Compound & Symmetry & System & Method & Remark & Result \\
\hline
intermetallic OsRuRh8 & P2/m & - & r2SCAN & - & N(E) within ~0.2 eV of EF 1.136 states/eV per atom \\
intermetallic Sc5Cu4Al & P4/mmm & +3% axial strain in the [100] direction & r2SCAN+D3(BJ)-ATM & - & N(E) within ~0.2 eV of EF 0.656 states/eV per atom \\
intermetallic Fe2CoPt2Ni3 & Pmmm & at p = 8 GPa & r2SCAN & - & N(E) within ~0.2 eV of EF 0.420 states/eV per atom; spin polarisation near the Fermi level -28.20 %; highest spin moment of any atom 3.219 μB \\
InCuFe2Se4 & I-42m & - & OFR2 & - & N(E) within ~0.2 eV of EF 0.580 states/eV per atom; highest spin moment of any atom 3.001 μB \\
Y4PtGa3 & Imm2 & - & optB88-vdW & - & N(E) within ~0.2 eV of EF 0.742 states/eV per atom \\
ordered Mo0.125W0.875 & P4/mmm & - & MS-PBEl & - & N(E) within ~0.2 eV of EF 0.495 states/eV per atom \\
intermetallic Mo8Cr & I4/mmm & (001) plane strained biaxially by +2% & r2SCAN+rVV10 & - & N(E) within ~0.2 eV of EF 0.591 states/eV per atom; mean in-plane stress (negative in compression) 10.45 GPa \\
Mn2RuGaN (manganese ruthenium gallium nitride) & P4/mmm & - & rMS-RPBEl & - & N(E) within ~0.2 eV of EF 0.808 states/eV per atom; spin polarisation near the Fermi level -26.32 %; highest spin moment of any atom 2.953 μB \\
IrCuO4 (iridium copper oxide) & Cmmm & - & revTPSS & - & N(E) within ~0.2 eV of EF 0.549 states/eV per atom; spin polarisation near the Fermi level 30.43 %; highest spin moment of any atom 0.353 μB \\
Lu3As2Se & P-3m1 & - & r2SCAN & - & N(E) within ~0.2 eV of EF 0.226 states/eV per atom \\
Pt5SnSb & P4/mmm & at 3 GPa & r2SCAN & - & N(E) within ~0.2 eV of EF 0.396 states/eV per atom \\
Zr2GeC MAX phase & - & (0001) plane strained biaxially by +2.25% & MS2 & - & N(E) within ~0.2 eV of EF 0.390 states/eV per atom \\
Nb6MnTl & Pm-3 & - & LAK & - & N(E) within ~0.2 eV of EF 0.641 states/eV per atom \\
intermetallic MoNi5Al4 & P4/mmm & (001) in-plane biaxial strain of +1.5%, no out-of-plane cell relaxation & MVS & - & N(E) within ~0.2 eV of EF 0.625 states/eV per atom \\
intermetallic AlV4Mo5 & P4/mmm & in the unit cell of AlNb4Mo5 & PBEsol & - & N(E) within ~0.2 eV of EF 1.189 states/eV per atom \\
Cs2NaVI6 (cesium sodium vanadium iodide) & P-3m1 & sheared by +1.5% between the [1-100] and [0001] axes & r2SCAN & doubtful: the run may have ended in a false, metastable or unconverged electronic or spin state & N(E) within ~0.2 eV of EF 0.545 states/eV per atom; spin polarisation near the Fermi level 99.96 % \\